Computed values

At the DFT (r2SCAN) level, Ba$_2$ScPt$_4$Sn$_3$ (P$\bar{4}$m2) shows a total DOS at the Fermi energy calculated with SOC of 0.49 per eV per atom. At the r2SCAN+rVV10 level, AgTe$_2$Se (I4/mmm) shows a total DOS at the Fermi energy calculated with SOC of 0.50 per eV per atom. At the r2SCAN+rVV10 level, AmSe (Fm-3m) shows a total DOS at the Fermi energy calculated with SOC of 0.38 per eV per atom. According to DFT (r2SCAN), V$_4$InSnC$_2$ (P$\bar{6}$m2) has a total DOS at the Fermi energy calculated with SOC of 0.66 per eV per atom.